## monoclinic Al2CrO5 (space group C2/c, No. 15), temp. 600 K
r2SCAN+U results
κ_lat: 7.3 W/(m·K)
lattice thermal conductivity without isotope scattering: 7.3 W/(m·K)
polycrystalline lattice thermal conductivity (100 nm grain size): 5.8 W/(m·K)
lattice thermal diffusivity α_L: 1.8 mm²/s
volumetric heat capacity at constant volume: 4.07 MJ/(m³ K)
heat-capacity-weighted mean anharmonic linewidth relative to frequency (%): 2.7

## Ca2PtO4 (space group Cmmm)
r2SCAN results
Ca a-axis RMS displacement at 298 K: 0.083 Å
root-mean-square displacement of calcium atoms along b at 298 K: 0.089 Å
root mean square atomic displacement (Ca, ∥ c, 298 K): 0.070 Å
Pt a-axis RMS displacement at 298 K: 0.068 Å
root-mean-square displacement of platinum atoms along b at 298 K: 0.059 Å
root mean square atomic displacement (Pt, ∥ c, 298 K): 0.050 Å

## orthorhombic AgScSe2 (space group P212121, No. 19)
r2SCAN results
electronic dielectric constant: 9.64
ionic contribution to the dielectric constant: 12.0
optical index n: 3.10
optical birefringence: 0.125
optical reflectivity at photon energies below E_g: 0.263
clamped-ion polarisability: 15.8 Å³ per formula unit

## 3R β-CuSCN (space group R3m), electrons
r2SCAN + SOC results
thermopower at 600 K for a doping level of 1e+18 cm⁻³: -793 uV/K
thermopower at 600 K for a doping level of 1e+19 cm⁻³: -594 uV/K
thermopower at 600 K for a doping level of 1e+20 cm⁻³: -396 uV/K
thermopower at 600 K for a doping level of 1e+21 cm⁻³: -202 uV/K

## ZrO2 (space group Pca21), holes
PBEsol on HSE06 bands + SOC results
m*_DOS (all valleys, 300 K): 2.5 m_e
band-edge effective density of states at T = 300 K: 9.8 ×10¹⁹ per cm³
modelled thermopower at 300 K for a carrier density of 1 × 10¹⁸ cm⁻³: 550 uV/K
modelled peak thermoelectric power factor at 300 K: 3.7 μW/(cm K²)
electronic dielectric constant: 4.80
total dielectric constant (electronic + ionic): 26.4

## tetragonal BaSr3Ti4O12 (space group P4/mmm, No. 123), valence-band holes
r2SCAN + SOC results
max. power factor/τ (T = 300 K): 28 ×10¹⁰ W/(m K² s)
max. power factor/τ (T = 600 K): 56 ×10¹⁰ W/(m K² s)
max. power factor/τ (T = 900 K): 79 ×10¹⁰ W/(m K² s)

## orthorhombic Na2S·5H2O (space group Cmcm, No. 63), conduction electrons
HSE06 + SOC results
thermopower at 600 K for a doping level of 1e+18 cm⁻³: -474 uV/K
thermopower at 600 K for a doping level of 1e+19 cm⁻³: -279 uV/K
thermopower at 600 K for a doping level of 1e+20 cm⁻³: -110 uV/K

## LiBeSb (space group P63mc), at 300 K
r2SCAN results
median MFP of heat-carrying phonons: 40 nm
median group speed of heat-conducting phonon modes: 2.5 km s⁻¹
median τ_ph (heat carriers): 18 ps

## orthorhombic ZrPdSi (space group Pnma, No. 62)
r2SCAN results
remark: without LO-TO splitting
highest-frequency Γ mode without LO–TO splitting: 360 cm^-1

## orthorhombic Gd3FeO6 (space group Cmc21, No. 36), temp. 300 K
r2SCAN+U results
κ_lat: 4.7 W/(m·K)
lattice thermal conductivity without isotope scattering: 4.8 W/(m·K)
polycrystalline lattice thermal conductivity (100 nm grain size): 3.0 W/(m·K)
lattice thermal diffusivity α_L: 2.0 mm²/s
volumetric heat capacity at constant volume: 2.42 MJ/(m³ K)
heat-capacity-weighted mean anharmonic linewidth relative to frequency (%): 2.1

## P2Te2O9 (space group Cc), at 300 K
r2SCAN results
κ_lat: 2.5 W/(m·K)
lattice thermal conductivity without isotope scattering: 2.5 W/(m·K)
polycrystalline lattice thermal conductivity (100 nm grain size): 1.8 W/(m·K)
lattice thermal diffusivity α_L: 1.2 mm²/s
volumetric heat capacity at constant volume: 2.13 MJ/(m³ K)
heat-capacity-weighted mean anharmonic linewidth relative to frequency (%): 2.4

## BaCaZr2O6 (space group Imm2)
r2SCAN results
average electronic dielectric constant: 4.39

## tetragonal Nb5S4 (space group I4/m, No. 87)
r2SCAN results
heat of formation: -1.02 eV atom⁻¹

## monoclinic BaAg2TiF8 (space group P2/m, No. 10), valence-band holes
HSE06 + SOC results
remark: The holes are so heavy that they may hop rather than move in bands, which the calculation assumes
thermopower at 600 K for a doping level of 1e+18 cm⁻³: 792 uV/K
thermopower at 600 K for a doping level of 1e+19 cm⁻³: 593 uV/K
thermopower at 600 K for a doping level of 1e+20 cm⁻³: 394 uV/K
thermopower at 600 K for a doping level of 1e+21 cm⁻³: 189 uV/K

## orthorhombic Mg2PdO4 (space group Imma, No. 74), temp. 600 K
r2SCAN results
third-order force as a percentage of the second-order force for classical thermal displacements: 21
100 × τ_4ph⁻¹/τ_total⁻¹ for heat-carrying modes: 6
percentage contribution of tunneling to thermal conductivity: 4

## CsCl-type ZrRu
HSE06 + SOC results
intrinsic carrier concentration at 300 K: 2.6e+21 cm⁻³
intrinsic carrier concentration at 600 K: 2.6e+21 cm⁻³
intrinsic carrier concentration at 900 K: 2.6e+21 cm⁻³

## rhombohedral ZnWF6 (space group R-3, No. 148)
r2SCAN+U and HSE06 results
max. polar LO freq.: 638 cm^-1

## rhombohedral Al3CrS6 (space group R3, No. 146)
r2SCAN and HSE06 results
peak electromechanical coupling k² of the shear thickness mode: 0.2 %
highest e_31,f under substrate clamping: 0.16 C/m2
maximum harvesting FOM (e_31,f)²/(ε_0ε_r): 0.21 GPa

## LaTiAsO2 (space group Cmcm)
r2SCAN + SOC results
remark: The undoped crystal's own electrons and holes change the coefficient by 10 μV/K or more up to 10¹⁹ per cm³ at 300 K, up to 10²⁰ at 600 K and up to 10²⁰ at 900 K, and the second set's often at heavier doping and lower temperature too. Those values, of which some even have their sign reversed, hang on the overlap, and on giving electrons and holes the same relaxation time. r2SCAN can close a real gap. HSE06 gives these bands a gap of 0.04 eV
intrinsic carrier concentration at 300 K: 1.3e+19 cm⁻³
intrinsic carrier concentration at 600 K: 2.9e+19 cm⁻³
intrinsic carrier concentration at 900 K: 5.7e+19 cm⁻³

## monoclinic Sr4V4O11 (space group Pm, No. 6)
r2SCAN+U and HSE06 results
largest longitudinal piezoelectric stress constant: 1.37 C/m2
maximum longitudinal piezoelectric strain coefficient: 6.7 pC/N
maximum shear piezoelectric response d_shear: 9.2 pC/N
absolute value of the hydrostatic piezoelectric charge coefficient: 3.8 pC/N
largest longitudinal open-circuit electric field per unit uniaxial stress: 23.1 mV m/N
largest squared electromechanical coupling coefficient for thickness vibration: 2.6 %

## monoclinic Sr2Sb2O2S3 (space group C2/m, No. 12), valence-band holes
r2SCAN + SOC results
maximum PF/τ at 300 K with a Seebeck coefficient of at least 100 μV/K in magnitude: 5.8 ×10¹⁰ W/(m K² s)
maximum PF/τ at 600 K with a Seebeck coefficient of at least 100 μV/K in magnitude: 28 ×10¹⁰ W/(m K² s)

## trigonal InGeTaO6 (space group P-31c, No. 163), valence-band holes
HSE06 + SOC results
thermopower at 600 K for a doping level of 1e+18 cm⁻³: 828 uV/K
thermopower at 600 K for a doping level of 1e+19 cm⁻³: 630 uV/K
thermopower at 600 K for a doping level of 1e+20 cm⁻³: 431 uV/K
thermopower at 600 K for a doping level of 1e+21 cm⁻³: 236 uV/K

## Al4SiO8 (space group C2/m)
r2SCAN results
specific isochoric heat capacity c_v at T = 298 K: 0.757 J/(g K)

## trigonal Y2HfN3 (space group P-3m1, No. 164)
PBEsol + SOC results
Drude plasma frequency: 5.3 eV
rms Fermi velocity: 0.88 ×10⁶ m/s
density of states at the Fermi level for both spins: 0.18 per eV per atom
electron-phonon coupling strength: 0.36
transport electron-phonon coupling constant: 0.42
energy below which phonons contribute 50% of the transport coupling constant λ_tr: 51 meV